First-principles data

A (110) slab of AgInTe2 (No. 122) (9.0 Å thick layer) was studied in PBE, where its electron affinity equals 3.92 eV. A (10-10) slab of Nb2CN (No. 166) (5.4 Å thick layer) was studied in LDA, where its surface energy equals 3.15 J/m². A (11-20) slab of RhAl3 (No. 187) (4.4 Å thick layer) was studied in MACE-MPA-0 (machine-learned potential), where its surface energy equals 1.35 J/m². Within PBEsol+U, a (100) slab of ordered Zr0.5Ti0.5O2 (No. 119) (5.8 Å thick layer) (remark: doubtful: it includes the strain energy of another functional's geometry) is found to have a surface energy of 0.86 J/m². Within PBEsol, Li2SbAsO6 (R3) is found to have an energy of mixing from LiAsO3 and LiSbO3 in the R-3 structure of 9.490 meV/atom. Within PBEsol, the neutral P vacancy (site 5 of 6) in In3Ga2AlP6 (No. 156) (36-atom simulation cell) is found to have a calculated gap between filled and empty levels of 0.000 eV. Within PBE, a (11-20) slab of NbMoCN (No. 186) (7.3 Å thick layer) is found to have a mean distance to the nearest neighbour of 2.107 Å, a distance between the film's outermost nuclei of 5.691 Å and a shortest distance between two atoms of 1.995 Å. Within TASK, substitutional Ce on the La site in LaAlO3 (No. 74) (25% Ce doping) is found to have a net spin moment of the cell of 1 μB and a largest spin moment on one atom of 0.951 μB. A (001) slab of PtPdSe4 (No. 14) (5.9 Å thick layer) was studied in PBE, where its ionization potential equals 5.16 eV. Within PBEsol, ordered Zr0.5Ti0.5S (No. 99) is found to have a volume of 16.1 Å³ per atom. Ga2Al2P3N (No. 121) was studied in PW91, where its mean electron mass equals 0.22 electron masses. Within PBEsol, Y2ScAlO6 (No. 187) is found to have a calculated smallest direct gap of 3.096 eV. Within PET-OMat-S (machine-learned potential), a (0001) slab of phenacite-type Ge3N4 (7.7 Å thick layer) is found to have a surface energy of 1.95 J/m². Within r2SCANh, substitutional As on the S site (site 2 of 3) in ordered GaSe0.25S0.75 (No. 156) (1/12 substitution) is found to have a calculated widest gap near the Fermi level of 1.302 eV and a calculated gap between filled and empty levels of 0.000 eV. V2RuIrO8 (No. 10) was studied in BLYP (remark: doubtful), where its largest spin moment on one atom equals 0.466 μB. Within PBEsol, PtSTe (No. 156) is found to have a density of states within about 0.2 eV of the Fermi level of 0.270 states/eV per atom and a mean Fermi velocity of 4.949 10⁵ m/s. RuIr (No. 187) was studied in PBEsol (remark: doubtful: it includes the strain energy of another functional's geometry), where its energy of formation equals -0.03 eV per atom. Within LDA, a (10-11) slab of OsPt4 (No. 166) (9.5 Å thick layer) is found to have a work function of 5.79 eV. Within PBEsol, a (11-20) slab of Li3InGa (No. 160) (4.5 Å thick layer) is found to have a calculated band gap of 0.00 eV. A (010) slab of ordered Hf0.5Zr0.5O2 (No. 59) (5.4 Å thick layer) was studied in PBE, where its ionization potential equals 4.87 eV. Substitutional Cd on the Al site (next to 6 Ni) in PtNi2CuAl6 (No. 156) (1/18 substitution) was studied in r2SCAN+rVV10, where its density of states within about 0.4 eV of the Fermi level equals 0.239 states/eV per atom. PbGePBr (No. 31) was studied in rev-vdW-DF2, where its energy of formation equals -0.43 eV per atom. Within r2SCAN, the (11-20) surface of Mg4SSe3 (P-6m2) (4.5 Å film) is found to have a mean distance to the nearest neighbour of 2.505 Å, a distance between the film's outermost nuclei of 2.677 Å and a shortest distance between two atoms of 2.421 Å. Within SevenNet-0 (machine-learned potential), neutral antisite Se on the S sublattice in ordered ZnS0.5Se0.5 (No. 115) (relative to the pure elements, supercell of 32 atoms) is found to have a defect formation energy of 0.17 eV. Within PBE, ZrSn2GeO8 (No. 82) is found to have a lattice constant a of 5.037 Å and a lattice constant c of 10.69 Å. Within r2SCAN, the (11-20) surface of CuCrSe2 (R3m) (5.5 Å film) is found to have a work function of 5.18 eV. The (010) surface of Ti3MoN2 (Imm2) (8.3 Å film) was studied in PBEsol, where its surface energy equals 2.12 J/m². Re2N (No. 194) was studied in PBE, where its density of states within about 0.4 eV of the Fermi level equals 0.386 states/eV per atom. Within PBE, substitutional P on the B site in hexagonal VB2 (1/16 substitution) is found to have a density of states within about 0.4 eV of the Fermi level of 0.474 states/eV per atom. A (11-20) slab of LaAuGe (No. 186) (4.5 Å thick layer) was studied in WC (remark: doubtful: it includes the strain energy of another functional's geometry), where its surface energy equals 1.38 J/m². Within PBEsol, substitutional N on the O site (site 3 of 5) in ordered Mg0.125Zn0.875O (No. 38) (12.5% N doping) is found to have a lattice constant a of 3.172 Å, a lattice constant b of 12.88 Å, a lattice constant c of 9.220 Å, a mean distance from the doped site to its 4 nearest neighbours of 1.966 Å and a change in volume per atom of -0.054 %. MoReS2Se2 (No. 8) was studied in PBE+D3(BJ), where its mean spacing of the layers equals 6.214 Å.